{"compound": "Br4GaOTa", "space_group": "No. 5", "method": "r2SCAN+rVV10", "mean Bader charge (Ga) [e]": 0.71, "mean Bader charge (Ta) [e]": 2.59, "mean Bader charge (O) [e]": -1.18, "mean Bader charge (Br) [e]": -0.53}